First-principles data

compound	symmetry	case	theory	result
VSiF<sub>7</sub>	C2/c, no. 15	-	r2SCAN+U	density 3.10 g/cm³; energy above competing phases 57 meV/atom
Li3O	Pmmn	no spin	r²SCAN	calculated band gap 0.0 eV
Y2Cu5Bi	R-3m	-	r²SCAN	energy of formation -0.4 eV per atom
NbPdZn<sub>2</sub>	P4/mmm, no. 123	-	r²SCAN	density 9.19 g/cm³; energy above competing phases 42 meV/atom; cohesive energy 3.72 eV/atom; states at Fermi level 0.32 per eV per atom
LaGaAl	P6/mmm, no. 191	-	r2SCAN, harmonic	lowest optical phonon at Γ (negative if imaginary) by r2SCAN 35 cm⁻¹; highest phonon at Γ without the LO shift by r2SCAN 413 cm⁻¹; lowest phonon among the waves that double the cell (negative if imaginary) by r2SCAN 37 cm⁻¹; most imaginary phonon (negative, or 0 if there is none) by r2SCAN 0 cm⁻¹; top of the phonon spectrum by r2SCAN 413 cm⁻¹; mean phonon frequency by r2SCAN 156 cm⁻¹
YMn2Cm2O4NCl2	P-4m2	-	r²SCAN	shear modulus 33 GPa; Young's modulus 85 GPa
Ti<sub>2</sub>NiGe<sub>2</sub>	Pmn2<sub>1</sub>, no. 31	-	r²SCAN	calculated band gap 0.0 eV
Au<sub>2</sub>RuTe<sub>3</sub>	Cm, no. 8	-	r2SCAN+rVV10	density 10.74 g/cm³; energy above competing phases 49 meV/atom; cohesive energy 3.82 eV/atom; states at Fermi level 0.19 per eV per atom
Ca6Mg3SiSb2N2	P-3m1	-	r2SCAN+rVV10	shear modulus 47 GPa; Young's modulus 109 GPa
Cu<sub>5</sub>GaO<sub>4</sub>	P1, no. 1	-	r²SCAN	net moment 0.0 μB per atom
FeTiO<sub>3</sub>F	Cc, no. 9	-	r2SCAN+U	energy of formation -2.7 eV per atom
(1 1 0)-oriented Ti<sub>12</sub>Mn<sub>12</sub>C<sub>5</sub> surface	F-43m, no. 216	-	r²SCAN	surface energy 2.3 J/m²